Computed values

We ran GGA-PBEsol on a neutral Ga-on-Zn antisite in Sc4RhZnGa2 [R-3m] (32-atom cell) and found that its density of states within about 0.4 eV of the Fermi level is 0.555 states/eV per atom.
When a neutral Pd monovacancy (site 3 of 4) in tetragonal Ca2Pd7GaP3 [I-4m2, No. 119] (supercell of 26 atoms) is calculated with WC, the density of states within about 0.4 eV of the Fermi level is 0.395 states/eV per atom.
We ran GGA-PBEsol on substitutional Bi on the vanadium site in a sheet of VPdTe4 (1 out of 6) and found that its density of states within about 0.4 eV of the Fermi level is 0.482 states/eV per atom, its spin polarisation near the Fermi level is 8.68 %, its net spin moment of the cell is 0.763 μB and its largest spin moment on one atom is 0.370 μB.
We ran HSE on substitutional Al on the Sn site in cubic La4Sn3 [I-43d, No. 220] (1 out of 12) and found that its density of states within about 0.4 eV of the Fermi level is 0.423 states/eV per atom.
We ran vdW-DF-cx on Ru4Ir [P-6m2] and found that its density of states within about 0.4 eV of the Fermi level is 0.841 states/eV per atom.
We ran GGA-PBEsol on cubic Laves phase YCo2 and found that its density of states within about 0.4 eV of the Fermi level is 1.257 states/eV per atom, its spin polarisation near the Fermi level is -45.23 % and its largest spin moment on one atom is 0.965 μB.
When a substitutional Y dopant in body-centered tetragonal protactinium metal (1 out of 32) is calculated with HSE, the density of states within about 0.4 eV of the Fermi level is 1.398 states/eV per atom.
When Sn substituting for Si in B20 NiSi [P213] (12.5% Sn) is calculated with HSE, the density of states within about 0.4 eV of the Fermi level is 0.263 states/eV per atom.
We ran HSE on La8IrPt5 [I-4] and found that its density of states within about 0.4 eV of the Fermi level is 0.710 states/eV per atom.
We ran r²SCAN-L on cubic ZrRuCoGa [F-43m, No. 216] and found that its density of states within about 0.4 eV of the Fermi level is 0.264 states/eV per atom.
We ran mBEEF on orthorhombic Ni10Al2Se3S [Amm2, No. 38] and found that its density of states within about 0.4 eV of the Fermi level is 0.497 states/eV per atom.
We ran HSE12s+SOC on trigonal Ti6AuAs2 [P31m, No. 157] and found that its density of states within about 0.4 eV of the Fermi level is 0.538 states/eV per atom.
We ran HSE on substitutional Pb on the Mg site in hexagonal Mg2Pd3Sn3 [P63/mcm, No. 193] (1 out of 8) and found that its density of states within about 0.4 eV of the Fermi level is 0.292 states/eV per atom.
When substitutional Fe on the Pd site (site 2 of 2) in orthorhombic Pd2Al [Pnma, No. 62] (1 out of 16) is calculated with HSE, the density of states within about 0.4 eV of the Fermi level is 0.256 states/eV per atom, the spin polarisation near the Fermi level is -1.68 %, the net spin moment of the cell is 3.715 μB and the largest spin moment on one atom is 3.517 μB.
We ran rev-vdW-DF2 on Ba3Ti2O6 [I4/mmm] and found that its density of states within about 0.4 eV of the Fermi level is 0.417 states/eV per atom.
When orthorhombic CoNi2Cu3Al6 [Cmmm, No. 65] is calculated with HSE12s, the density of states within about 0.4 eV of the Fermi level is 0.183 states/eV per atom, the spin polarisation near the Fermi level is -17.91 % and the largest spin moment on one atom is 1.635 μB.
We ran HSE on substitutional In on the Ge site (next to 3 Ge, 2 Ni, 2 Pd and 2 Zr) in monoclinic Zr2PdNiGe4 [Pm, No. 6] (1 out of 16) and found that its density of states within about 0.4 eV of the Fermi level is 0.259 states/eV per atom.
When Al substituting for Mn in AlB2-type MnB2 [P6/mmm] (1 in 8) is calculated with HSE (remark: not the ground state), the density of states within about 0.4 eV of the Fermi level is 0.227 states/eV per atom, the spin polarisation near the Fermi level is 8.35 %, the net spin moment of the cell is 27.73 μB and the largest spin moment on one atom is 3.999 μB.
When Cr substituting for Mo (12-fold site) in Mo3B2 [P4/mbm] (1 in 18) is calculated with r²SCAN+rVV10, the density of states within about 0.4 eV of the Fermi level is 0.501 states/eV per atom.
When neutral O at an interstitial site in orthorhombic Cu2In [Cmcm, No. 63] (supercell of 36 atoms) is calculated with HSE, the density of states within about 0.4 eV of the Fermi level is 0.224 states/eV per atom.
When Zn substituting for Ag in Sc4Ag2CuAl [R-3m] (1 in 8) is calculated with HSE, the density of states within about 0.4 eV of the Fermi level is 0.543 states/eV per atom.
When a neutral O self-interstitial in cubic Y6In2CO [Fm-3m, No. 225] (supercell of 30 atoms) is calculated with LDA, the density of states within about 0.4 eV of the Fermi level is 0.437 states/eV per atom.
When neutral C at an interstitial site in orthorhombic Ca4Cu3Zn [Pmm2, No. 25] (supercell of 32 atoms) is calculated with HSEsol, the density of states within about 0.4 eV of the Fermi level is 0.454 states/eV per atom.
We ran r²SCAN on Pd8Cd7AuBi2 [C2] and found that its density of states within about 0.4 eV of the Fermi level is 0.358 states/eV per atom and its energy of mixing from Pd4Au4Bi and Pd4Cd4Bi in the I4/mmm structure is -17.59 meV/atom.
We ran GGA-PBEsol on substitutional Ti on the Y site (15-fold site) in Mn5Si3-type Y5Si3 (1 out of 20) and found that its density of states within about 0.4 eV of the Fermi level is 0.710 states/eV per atom.
We ran r²SCAN+rVV10 on substitutional Co on the Al site in Heusler NbRu2Al (1 out of 8) and found that its density of states within about 0.4 eV of the Fermi level is 0.274 states/eV per atom, its spin polarisation near the Fermi level is 0.19 %, its net spin moment of the cell is 2.713 μB and its largest spin moment on one atom is 2.237 μB.
We ran r²SCAN on Pt substituting for Nb in C15 NbCr2 [Fd-3m] (1 in 8) and found that its density of states within about 0.4 eV of the Fermi level is 0.965 states/eV per atom.
We ran r²SCAN on a neutral Se-on-S antisite (site 1 of 2) in rhombohedral Y8PtSe3S4 [R-3m, No. 166] (supercell of 64 atoms) and found that its density of states within about 0.4 eV of the Fermi level is 0.454 states/eV per atom.
When hexagonal Zr12C6As2PSe3 [P-62m, No. 189] is calculated with GGA-PBEsol, the density of states within about 0.4 eV of the Fermi level is 0.393 states/eV per atom and the energy of mixing from Zr4C2PSe and Zr4C2AsSe in the P-6m2 structure is 2.956 meV/atom.
When neutral H at an interstitial site in hexagonal LuCo3B2 [P6/mmm, No. 191] (supercell of 36 atoms) is calculated with r²SCAN+rVV10, the density of states within about 0.4 eV of the Fermi level is 0.508 states/eV per atom.
When substitutional Si on the Al site in orthorhombic TiCu6Al [Pmm2, No. 25] (1 out of 4) is calculated with SG4, the density of states within about 0.4 eV of the Fermi level is 0.473 states/eV per atom.
When a neutral Ca-on-La antisite (site 1 of 4) in tetragonal CaLa9Y2 [P4/mmm, No. 123] (supercell of 24 atoms) is calculated with TM, the density of states within about 0.4 eV of the Fermi level is 1.533 states/eV per atom.